{"formula": "delta-Pd2Al3", "sg": "P-3m1", "case": "+2% uniaxial strain along [1-100]", "xc": "CHGNet 0.3.0 (machine-learned potential)", "volume [Å³/atom]": 16.3}
{"formula": "YCu3P2", "sg": "P-3m1", "xc": "PBEsol", "ΔH_f [eV/atom]": -0.63}
{"formula": "CaAu2Se4", "sg": "I41/a", "case": "at a pressure of 1 GPa", "xc": "PBEsol", "median of the optical transition energies [eV]": 2.338}
{"formula": "SrPd2SnP", "sg": "I4mm", "case": "biaxially strained by +1.2% in the (001) plane", "xc": "MS2", "calculated band gap [eV]": 0.00}
{"formula": "C12H8AgN5O3", "sg": "C2", "case": "at a pressure of 1 GPa", "xc": "rVV10", "calculated band gap [eV]": 1.53}
{"formula": "InAl3BAs5", "sg": "R3m", "xc": "PBEsol", "C44 [GPa]": 33.06, "Poisson's ratio (Voigt–Reuss–Hill average)": 0.287, "empirically estimated Vickers hardness [GPa]": 5.475, "longitudinal sound velocity v_l (polycrystalline) [km/s]": 5.271, "polycrystalline transverse sound velocity [km/s]": 2.881, "elastic-constant Debye temperature T_D [K]": 340.9}
{"formula": "AsS (arsenic monosulfide)", "sg": "P63/mmc", "case": "at a pressure of 4.5 GPa", "xc": "HSE06+D3(BJ)", "density of electronic states g(E) within roughly 0.2 eV on either side of the Fermi level [states/eV per atom]": 0.367}
{"formula": "V2CrGaO6", "sg": "R3", "xc": "mBEEF", "density of electronic states g(E) within roughly 0.2 eV on either side of the Fermi level [states/eV per atom]": 0.214, "spin polarization near the Fermi level [%]": 100, "maximum site-projected spin moment [Bohr magnetons]": 2.727}